Calculated properties

ZnCo2Ge2 (Pmma, orthorhombic) by r²SCAN → Ge 4p PDOS per atom integrated over occupied states 3.1, normalized first moment of the occupied Ge 4p projected density of states about E_F -4.34 eV
Cr2La2Si2N (C2/m, monoclinic) by r²SCAN → G 66.2 GPa, Young's modulus 161 GPa, lateral contraction ratio ν 0.22, density ρ 5.76 g/cm³, bulk modulus 95.1 GPa, A_U 0.32
C30H14CuF8O4 (P-1, triclinic) by r²SCAN+rVV10 → average Cu Bader charge 1.22 e, average H Bader charge 0.09 e, average C Bader charge 0.25 e, average O Bader charge -1.16 e, average F Bader charge -0.69 e
BaAgAl (C2/m) by r²SCAN → unscreened intraband plasma energy 2.94 eV, minimum Drude plasma frequency over polarization directions 2.33 eV, energy of the lowest-lying plasmon 8.90 eV, localised surface plasmon Q factor (−ε_1/ε_2) for 633 nm light 0.07, total solar absorptance of an opaque surface 47 %, VLT (10 nm film) 31 %